Computed values

A Ga atom (bonded to 5 O; 3.81 Å from the defect) at an O vacancy (charge 0; the missing O was bonded to 3 Ga; nearest metals Ga at 1.6 Å, Ga at 1.7 Å, Ga at 1.8 Å, Ga at 3.2 Å and Ga at 3.4 Å) in amorphous-phase Ga2O3 was studied in HSE06 on r2SCAN geometries (remark: such values missed their lab check; a learned potential made the glass), where its quadrupole interaction constant C_Q of the ⁷¹Ga nucleus equals -17.6 MHz.

A Ga atom (neighbours O at 1.82, 1.83 and 1.85 Å; H at 1.58 Å; nearest metal Ga at 3.07 Å; 1.58 Å from the defect) at an O vacancy holding one H (charge +1; as H on metal; the missing O was bonded to 3 Ga; nearest metals Ga at 1.9 Å, Ga at 2.0 Å, Ga at 2.1 Å, Ga at 3.0 Å and Ga at 3.5 Å) in amorphous Ga-Zn-O with Ga:Zn = 5:1 was studied in HSE06 on r2SCAN geometries (remark: such values missed their lab check; a learned potential made the glass), where its quadrupole interaction constant C_Q of the ⁷¹Ga nucleus equals 8.8 MHz and its ηQ equals 0.26.

A Ga atom (bonded to 4 O; 3.52 Å from the defect) at an O vacancy (charge 0; the missing O was bonded to 3 Ga; nearest metals Ga at 1.2 Å, Ga at 1.7 Å, Ga at 3.0 Å, Zn at 3.1 Å and Ga at 3.5 Å) in amorphous In-Ga-Zn oxide (In:Ga:Zn = 1:4:1) was studied in LAK on r2SCAN geometries (remark: such values missed their lab check; a learned potential made the glass), where its quadrupole interaction constant C_Q of the ⁷¹Ga nucleus equals 22.3 MHz.

Within HSE06 on r2SCAN geometries, a Ga atom (bonded to 4 O; to 5 O without the defect; 2.31 Å from the defect) at an O vacancy with two H 4.2 and 7.2 Å away (charge +2; as one H on metal and a hydroxyl; the missing O was bonded to 3 Ga; the metals nearest to the vacant site are Ga at 1.9 Å, Ga at 2.2 Å, Ga at 2.3 Å, Ga at 3.0 Å and Ga at 3.0 Å) in amorphous In-Ga-O with In:Ga = 1:5 (remark: such values missed their lab check; a learned potential made the glass) is found to have a quadrupole interaction constant C_Q of the ⁷¹Ga nucleus of 31.5 MHz.